Formula, Symmetry, Method, Remark, Theoretical minimum direct band gap [eV]
GeBi2Sb2Se7, P3m1, PBE0@PBE, "doubtful: the step to a band edge, which was taken from another method's bands, may not hold here", 0.720